Computed values

crystal; space group; case; functional; remark; result
ScAg2; -; thin (001)-oriented layer, about 14 Å thick; PW91; -; work function 4.15 eV
Si3Ge3N8; C2; -; B3LYP; doubtful: it includes the strain energy of another functional's geometry; energy of mixing from Ge3N4 and Si3N4 in the I-43d structure 2.235 meV/atom
Ta2O5(1 1 0) slab; Cmmm; 11.1 Å film; PBE; -; surface energy 0.58 J/m²
NbMo; Cmmm; (100) surface, 9.7 Å film; PBE; -; work function 3.72 eV